Simulation summary

| Crystal | Symmetry | System | Theory | Result |
|---|---|---|---|---|
| tetragonal Ni2B | I4/mcm, tetragonal | substitutional Rh on the Ni site, site fraction 1/16 | r2SCAN | lattice constant a 4.959 Å; lattice constant c 4.252 Å; mean distance from the doped site to its 15 nearest neighbours 2.496 Å; change in volume per atom 2.200 % |
| B11 TiAu | P4/nmm | Bi substituting for Au, 12.5% Bi | r2SCAN | lattice constant a 3.372 Å; lattice constant c 6.127 Å; mean distance from the doped site to its 14 nearest neighbours 3.081 Å; change in volume per atom 3.501 % |